Computed values

## FeTaO4 in F222
N12 results
largest spin moment on one atom: 3.515 μB
observed: FeTaO4 (P42/mnm): ordered moment = 2.96 μB (for Fe, 77 K)

## tetragonal intermetallic Ti6Nb4CoPd in I4/mmm
HSE06 results
density of states within about 0.4 eV of the Fermi level: 1.034 states/eV per atom